DFT results

Crystal	Symmetry	System	Functional	Result	measured
A-type Y2O3	-	-	DFT-HSE06	calculated electronic band gap 5.75 eV	Y2O3 (Ia-3): band gap 5.6 eV (approximate)
LiVO3	C2/c, no. 15	-	r2SCAN+rVV10	E_form -2.49 eV per atom	-
CaMoO3	Imma	-	DFT-r2SCAN	D_calc 5.11 g/cm³; signed distance to the hull of all other phases (positive above) 56 meV per atom; cohesive energy 5.84 eV per atom; DOS(E_F) 0.33 per eV per atom	CaMoO3 (perovskite type, Pnma): density 5.171 g/cm³ (X-ray cell volume)
SmCl2F	C2/c, no. 15	-	DFT-r2SCAN	D_calc 4.56 g/cm³; signed distance to the hull of all other phases (positive above) 12 meV per atom	-
Mn2O3	C2/c, no. 15	-	r2SCAN+U	D_calc 5.06 g/cm³	Mn2O3 (phase not stated): density 4.89 g/cm³ (298 K)
Si3O4F4	P212121, no. 19	-	DFT-r2SCAN	calculated smallest valence-to-conduction band separation at the same k-point 7.03 eV	-
Fe2AlB2	Cmmm	transition: Curie	PBE linear response, mean field	linear-response mean-field estimate of the Curie point 703 K	-
V3O4	I41md, no. 109	-	r2SCAN+U	maximum on-site magnetic moment 1.81 μ_B; net magnetization 0.00 T; energy of the lowest non-ferromagnetic order relative to the ferromagnetic state -68 meV per magnetic atom	-